First-principles data

Mo<sub>3</sub>Nb<sub>2</sub>W<sub>4</sub> (space group P-3m1, No. 164) by PET-OMAD-S (machine-learned potential) -> Voigt–Reuss–Hill shear modulus 91.83 GPa, modulus of elasticity (Hill average) 245.5 GPa, C11 369.3 GPa, C12 188.4 GPa, C13 194.2 GPa, C33 363.9 GPa
Co<sub>3</sub>Ir<sub>3</sub>MoTi (space group P-4m2, No. 115) by SevenNet-0 (machine-learned potential) -> Voigt–Reuss–Hill shear modulus 52.46 GPa, modulus of elasticity (Hill average) 146.2 GPa, C11 261.3 GPa, C12 206.3 GPa, C13 215.1 GPa, C33 271.1 GPa